Computed values

According to r²SCAN, hexagonal Sc<sub>3</sub>O in #182 (+0.5% biaxial strain in the (0001) plane) has a DOS within ~0.2 eV of E<sub>F</sub> of 1.256 states/eV per atom, a strain energy per atom of 0.464 meV/atom and a ⟨σ<sub>∥</sub>⟩ (tension positive) of 0.947 GPa.
At the r²SCAN level, orthorhombic SrIrNi in #74 shows a DOS within ~0.2 eV of E<sub>F</sub> of 0.681 states/eV per atom.
According to r²SCAN, hexagonal AgNiS<sub>2</sub> in #194 (remark: doubtful) has a DOS within ~0.2 eV of E<sub>F</sub> of 0.651 states/eV per atom.
At the DFT-LDA level, tetragonal Zr<sub>3</sub>Au<sub>2</sub>In in #123 (-1% uniaxial strain along [001]) shows a DOS within ~0.2 eV of E<sub>F</sub> of 0.830 states/eV per atom and a uniaxial tensile stress (negative in compression) of -0.849 GPa.
According to vdW-DF-cx, Hf2TiW3C2 in P3m1 (+0.75% biaxial strain in the (0001) plane) has a DOS within ~0.2 eV of E<sub>F</sub> of 0.963 states/eV per atom.
According to DFT-LDA, tetragonal W<sub>3</sub>Pd<sub>2</sub> in #139 (+1% biaxial strain in the (110) plane) has a DOS within ~0.2 eV of E<sub>F</sub> of 0.768 states/eV per atom.
At the PBEsol+SOC level, tetragonal WMnPd<sub>4</sub> in #123 (remark: not the ground state) shows a DOS within ~0.2 eV of E<sub>F</sub> of 0.573 states/eV per atom, a highest spin magnetic moment among all atomic sites of 3.789 Bohr magnetons and a maximum absolute local orbital moment of 0.017 Bohr magnetons.
According to mBEEF, HfTe2 in P63mc (-1.6% biaxial strain in the (0001) plane) has a DOS within ~0.2 eV of E<sub>F</sub> of 0.252 states/eV per atom.
According to AM05, CsCl-type AgLi in Pm-3m has a DOS within ~0.2 eV of E<sub>F</sub> of 0.300 states/eV per atom and an average Fermi velocity of 10.07 10⁵ m/s.
According to r²SCAN, CuAuSn in R-3m (on the lattice of CuInSn) has a DOS within ~0.2 eV of E<sub>F</sub> of 0.379 states/eV per atom.
At the BEEF-vdW level, orthorhombic Y<sub>2</sub>Pt<sub>2</sub>In in #71 shows a DOS within ~0.2 eV of E<sub>F</sub> of 0.618 states/eV per atom.
According to r²SCAN, MoNi7 in P-6m2 has a DOS within ~0.2 eV of E<sub>F</sub> of 1.091 states/eV per atom, an arithmetic mean of the Voigt and Reuss shear moduli of 88.37 GPa, an isotropic Young's modulus in the Voigt–Reuss–Hill (VRH) scheme of 236.2 GPa, a second-order elastic constant C<sub>11</sub> of 378.9 GPa, a second-order elastic constant C<sub>12</sub> of 188.0 GPa and a second-order elastic constant C<sub>13</sub> of 153.0 GPa.
According to BEEF-vdW, orthorhombic Zr<sub>2</sub>CoRh in #65 has a DOS within ~0.2 eV of E<sub>F</sub> of 1.038 states/eV per atom.
According to GGA-PBEsol, monoclinic Ru<sub>2</sub>Pt<sub>2</sub>PdMn<sub>2</sub>Ni in #12 (on the lattice of Fe2Pt2PdMn2Ni) has a DOS within ~0.2 eV of E<sub>F</sub> of 1.148 states/eV per atom, a near-E<sub>F</sub> spin polarization of 31.25 %, an arithmetic mean of the Voigt and Reuss shear moduli of 134.1 GPa, an isotropic Young's modulus in the Voigt–Reuss–Hill (VRH) scheme of 343.6 GPa, a highest spin magnetic moment among all atomic sites of 3.018 Bohr magnetons and a ν<sub>H</sub> of 0.282.
At the PBEsol+SOC level, hexagonal CrS in #194 (remark: not the ground state; doubtful) shows a DOS within ~0.2 eV of E<sub>F</sub> of 0.756 states/eV per atom.
At the SG4 level, Rh4CuAl3 in Pmmm (at 1.5 GPa) shows a DOS within ~0.2 eV of E<sub>F</sub> of 0.422 states/eV per atom.
According to r²SCAN, tetragonal LaLu<sub>2</sub>Co<sub>2</sub>B<sub>2</sub>O<sub>3</sub> in #139 (on the lattice of LaY2Co2B2O3) has a DOS within ~0.2 eV of E<sub>F</sub> of 0.266 states/eV per atom.
According to GGA-PBEsol, Gd2CoAl4Sn2 in I4/mmm has a DOS within ~0.2 eV of E<sub>F</sub> of 0.347 states/eV per atom, a near-E<sub>F</sub> spin polarization of -30.88 % and a highest spin magnetic moment among all atomic sites of 6.798 Bohr magnetons.
According to r²SCAN, trigonal Ti<sub>2</sub>WPt<sub>3</sub> in #156 (at 6 GPa) (remark: doubtful: the average over energy may be far from the value at the Fermi level itself, and can even change the other way) has a DOS within ~0.2 eV of E<sub>F</sub> of 0.699 states/eV per atom.
At the GGA-PBEsol level, cubic TiTaMoIr in #216 shows a DOS within ~0.2 eV of E<sub>F</sub> of 0.301 states/eV per atom, an average Fermi velocity of 4.133 10⁵ m/s, an arithmetic mean of the Voigt and Reuss shear moduli of 121.0 GPa, an isotropic Young's modulus in the Voigt–Reuss–Hill (VRH) scheme of 313.2 GPa, a second-order elastic constant C<sub>11</sub> of 462.1 GPa and a second-order elastic constant C<sub>12</sub> of 148.4 GPa.
At the MS0 level, Ru7Ir in I4/mmm (on the lattice of Fe7Ir) shows a DOS within ~0.2 eV of E<sub>F</sub> of 1.192 states/eV per atom.
At the PBEsol+SOC level, WRhCoCu in F-43m shows a DOS within ~0.2 eV of E<sub>F</sub> of 0.919 states/eV per atom and a maximum absolute local orbital moment of 0.036 Bohr magnetons.
At the r²SCAN level, rhombohedral Cu<sub>6</sub>Pb in #166 shows a DOS within ~0.2 eV of E<sub>F</sub> of 0.292 states/eV per atom, an arithmetic mean of the Voigt and Reuss shear moduli of 19.66 GPa, an isotropic Young's modulus in the Voigt–Reuss–Hill (VRH) scheme of 55.39 GPa, a second-order elastic constant C<sub>11</sub> of 194.9 GPa, a second-order elastic constant C<sub>12</sub> of 95.96 GPa and a second-order elastic constant C<sub>13</sub> of 76.42 GPa.
At the HSE level, PtVGeSi in P4mm shows a DOS within ~0.2 eV of E<sub>F</sub> of 0.522 states/eV per atom.